When the gas-phase reaction SiBr(CH3)3 → SiBr(CH3)2 + CH3 is calculated with r²SCAN+rVV10//PBE0-D3(BJ) (remark: not checked against measurements), the reaction enthalpy at 298 K is 356.4 kJ/mol. We ran PW6B95-D3(BJ)//ωB97X-D3(BJ) on the insertion NbI₅(g) + SiH₂(g) → Nb(SiH₂I)I₄(g) (remark: the same calculation in ωB97M-V missed its lab check on transition metals' reaction enthalpies; the bond is only partly broken in the product) and found that its reaction enthalpy at 298 K is -255.7 kJ/mol.